Calculations on Cd₃In₂O₈Si [Cm, #8] (ε_biax = +1% in the (100) plane) with DFT-PBE yield a strain energy Es of 1.075 meV/atom and a mean biaxial stress (tension positive) of 1.427 GPa.
With PET-OMat-S (machine-learned potential), we obtain for bcc elemental iron (+2.4% strain applied along the [001] axis) a strain energy Es of 2.847 meV/atom and a uniaxial stress (+ tensile, − compressive) of 3.282 GPa.
Calculations on B₂InN₇Sc₄ [Cm, #8] (ε_biax = +1% in the (001) plane) with SevenNet-0 (machine-learned potential) yield a strain energy Es of 1.559 meV/atom and a mean biaxial stress (tension positive) of 2.068 GPa.
Calculations on GeO₈SiSn₂ [Cmmm, #65] (ε_biax = -1.5% in the (010) plane) with MACE-MPA-0 (machine-learned potential) yield a strain energy Es of 9.666 meV/atom and a mean biaxial stress (tension positive) of -10.03 GPa.
With rigid-ion Morse (force field), we obtain for O₈Ti₃Zr [P1, #1] (ε_biax = -0.5% in the (001) plane) (remark: doubtful) a strain energy Es of 0.543 meV/atom and a mean biaxial stress (tension positive) of -1.415 GPa.
Calculations on Ge₂Si₂TaW [C2/m, #12] (ε_biax = +3% in the (010) plane) with PET-MAD-S 1.6 (machine-learned potential) yield a strain energy Es of 28.04 meV/atom and a mean biaxial stress (tension positive) of 10.06 GPa.
Calculations on AgBaCuO₅Y [P4mm, #99] ((001) biaxial strain, ε∥ = +1%, ε⊥ = 0) with PET-OMat-S (machine-learned potential) yield a strain energy Es of 2.786 meV/atom and a mean biaxial stress (tension positive) of 3.121 GPa.
Calculations on h-boron nitride (ε_biax = -1% in the (0001) plane) with rev-vdW-DF2 yield a strain energy Es of 6.381 meV/atom and a mean biaxial stress (tension positive) of -11.38 GPa.
Calculations on zinc-blende GeSi ((110) biaxial strain, ε∥ = +2.4%, ε⊥ = 0) with DFT (LDA) yield a strain energy Es of 15.21 meV/atom and a mean biaxial stress (tension positive) of 4.689 GPa.
Calculations on Ge₃SnTe₄ [C2/m, #12] (-3.6% strain applied along the [100] axis) with DFT-PBEsol yield a strain energy Es of 7.012 meV/atom and a uniaxial stress (+ tensile, − compressive) of -2.175 GPa.
With rigid-ion Morse (force field), we obtain for Ba₂O₆SnTi [Pmm2, #25] ((001) biaxial strain, ε∥ = +2%, ε⊥ = 0) (remark: doubtful) a strain energy Es of 11.37 meV/atom and a mean biaxial stress (tension positive) of 6.406 GPa.
Calculations on GeSi5N8 [Pm] (+3% uniaxial strain along [010]) with PET-MAD-S 1.6 (machine-learned potential) yield a strain energy Es of 13.38 meV/atom and a uniaxial stress (+ tensile, − compressive) of 13.10 GPa.
With SevenNet-0+D3(BJ) (machine-learned potential), we obtain for Sc2AlN3 [I4/mmm] (+3% uniaxial strain along [110]) a strain energy Es of 9.568 meV/atom and a uniaxial stress (+ tensile, − compressive) of 9.298 GPa.
Calculations on half-Heusler AuLiSb (-1.5% strain applied along the [110] axis) with PET-MAD-S 1.6 (machine-learned potential) yield a strain energy Es of -0.193 meV/atom and a uniaxial stress (+ tensile, − compressive) of 0.115 GPa.
Calculations on K2NaScF6 [P4/mmm] (+0.8% biaxial strain in the (110) plane) with PET-OMat-S (machine-learned potential) yield a strain energy Es of 0.598 meV/atom and a mean biaxial stress (tension positive) of 0.725 GPa.
With PBE+D3(BJ), we obtain for HfSSe [P3̄m1, #164] ((0001) biaxial strain, ε∥ = -4.5%, ε⊥ = 0) (remark: doubtful) a strain energy Es of 46.08 meV/atom.